Crystal  Space group  Method  Result
triclinic MnC₁₀O₂N₈H₈  P1̄, triclinic  r2SCAN+rVV10 shifted to the HSE06 gap  refractive index at long wavelengths 1.89; electronic permittivity 3.58; refractive index at 589 nm 2.09; birefringence at long wavelengths 0.754; birefringence at 589 nm 1.113; onset of direct absorption at 1 per μm 2.59 eV
monoclinic Sr₂Cu₂ThSe₅  C2/m, monoclinic  r2SCAN + SOC  valence spin splitting 0.00 meV; valence spin splitting coefficient α 0.00 eV Å; conduction spin splitting 0.00 meV; conduction spin splitting coefficient α 0.00 eV Å